Computed values

At the DFT (PBEsol) level, the Ti₂CaSrO₆(100) surface in #121 (10.8 Å film) shows an ionization potential of 6.33 eV.
At the DFT (PBEsol) level, the (0001) surface of hexagonal Gd2O3 in P-3m1 (5.8 Å film) shows an ionization potential of 5.82 eV.
According to DFT (PBEsol), the TiSi₂O₆(001) surface in #15 (5.0 Å film) has an ionization potential of 7.21 eV.
According to DFT (PBEsol), the ordered Cd₀.₂Hg₀.₈Te(112̄0) surface in #160 (6.9 Å film) has an ionization potential of 4.95 eV.
At the DFT (PBEsol) level, the alpha-GaLiO₂(112̄0) surface (5.8 Å film) shows an ionization potential of 6.06 eV.
According to r2SCAN+rVV10, a 2D sheet of Sn₂TiZrS₈ has an ionization potential of 6.81 eV.
According to DFT-LDA, the Ge₃C(112̄0) surface in #156 (3.6 Å film) has an ionization potential of 4.81 eV.
At the DFT-LDA level, a sheet of AgAlCl4 in C2/m (2 layers) shows an ionization potential of 6.69 eV.
At the DFT-LDA level, a 2D sheet of ordered SnS₀.₅Se₀.₅ in #38 (1 layer) (remark: doubtful) shows an ionization potential of 4.41 eV.
According to rev-vdW-DF2, a 2D sheet of ordered Hf₀.₅Zr₀.₅Se₂ in #13 (1 layer) has an ionization potential of 5.71 eV.
At the PBE0@PBE level, a slab cut parallel to the (110) plane of InAs (about 9 Å thick, with P for the outermost As) shows an ionization potential of 5.82 eV.
According to DFT (r2SCAN), the GeSi₂C₂Sn(100) surface in #119 (3.5 Å film) has an ionization potential of 4.08 eV.